1. RuCp2 adsorbed on GaN(0001), with three F for every four top Ga atoms, adsorbed without dissociation, 0.95/nm²: r²SCAN+rVV10 (remark: the slab has an unscreened polarization field; a bond of the surface opens) slab deformation energy 1.73 eV, adsorbate strain energy (distortion/interaction analysis) 1.62 eV, adsorbate-surface interaction energy E_int at the adsorbed geometry -4.94 eV, E_c^nl contribution to E_ads -0.54 eV
2. AlMe2(OiPr) adsorbed on bare wurtzite ZnO(10-10), adsorbed without dissociation, 0.75/nm²: r²SCAN+rVV10 slab deformation energy 0.55 eV, adsorbate strain energy (distortion/interaction analysis) 0.92 eV, adsorbate-surface interaction energy E_int at the adsorbed geometry -4.71 eV, E_c^nl contribution to E_ads -0.54 eV
3. Si(OEt)4 adsorbed on bare hexagonal La2O3(0001), coverage 0.83 per nm², intact: r²SCAN+rVV10 slab deformation energy 0.31 eV, adsorbate strain energy (distortion/interaction analysis) 2.61 eV, adsorbate-surface interaction energy E_int at the adsorbed geometry -5.35 eV, E_c^nl contribution to E_ads -0.79 eV
4. Hf(NMe2)4 adsorbed on 4H-SiC(000-1), with one H on each top C atom, adsorbed without dissociation, 1.02/nm²: r²SCAN+rVV10 slab deformation energy 0.01 eV, adsorbate strain energy (distortion/interaction analysis) 0.10 eV, adsorbate-surface interaction energy E_int at the adsorbed geometry -0.77 eV, E_c^nl contribution to E_ads -0.66 eV
5. HCHO adsorbate on a bare m-ZrO₂(1̄11) slab, adsorbed without dissociation, 0.75/nm²: r²SCAN+rVV10 (remark: a bond of the surface opens) slab deformation energy 1.65 eV, adsorbate strain energy (distortion/interaction analysis) 1.67 eV, adsorbate-surface interaction energy E_int at the adsorbed geometry -5.16 eV, E_c^nl contribution to E_ads -0.18 eV, change in zero-point energy upon adsorption 0.17 eV, ω_max of the adsorbate (harmonic) 3004 cm⁻¹
6. acetylacetone (enol) adsorbed on bare Si(111), with adatoms and rest atoms (2×2), coverage 0.65 per nm², intact: r²SCAN+rVV10 (remark: at best metastable, as a reacted form is lower in r2SCAN+rVV10) slab deformation energy 0.49 eV, adsorbate strain energy (distortion/interaction analysis) 2.63 eV, adsorbate-surface interaction energy E_int at the adsorbed geometry -5.08 eV, E_c^nl contribution to E_ads -0.42 eV
7. CH₄ adsorbed on the bare (111) surface of Ge in a (2×2) adatom plus rest-atom reconstruction, adsorbed without dissociation, 0.60/nm²: r²SCAN+rVV10 slab deformation energy 0.00 eV, adsorbate strain energy (distortion/interaction analysis) 0.00 eV, adsorbate-surface interaction energy E_int at the adsorbed geometry -0.18 eV, E_c^nl contribution to E_ads -0.11 eV, change in zero-point energy upon adsorption 0.02 eV, ω_max of the adsorbate (harmonic) 3140 cm⁻¹
8. CF2 adsorbed on bare Cu(110), coverage 0.93 per nm², intact: r²SCAN+rVV10 slab deformation energy 0.07 eV, adsorbate strain energy (distortion/interaction analysis) 0.06 eV, adsorbate-surface interaction energy E_int at the adsorbed geometry -2.16 eV, E_c^nl contribution to E_ads -0.18 eV, change in zero-point energy upon adsorption 0.05 eV, ω_max of the adsorbate (harmonic) 1082 cm⁻¹